First-principles data

* reaction Rh(EtCp)(CO)2* → Rh(CO)2* + (EtCp)* on Rh(111) precovered with 1.3 (EtCp) per nm², slab cell with a surface area of 1.57 nm²: harmonic transition-state theory on RPBE//rev-vdW-DF2 (remark: only an estimate, as no saddle converged; may be too fast, as any rise to the separated fragments isn't counted) log10(kf/s⁻¹) at 200 °C -4.4, log10(kf/s⁻¹) at 300 °C -1.5, log10(kf/s⁻¹) at 400 °C 0.6, log10 of the probability of reaction per impinging gas molecule at 300 °C, provided the layer does not block it -11.9
* N2 adsorbed on Mo(110) precovered with 1.1 PhMe per nm², slab cell with a surface area of 1.75 nm²: rev-vdW-DF2 (remark: this method missed its lab check on clean surfaces) adsorption energy (negative values indicate binding) -1.63 eV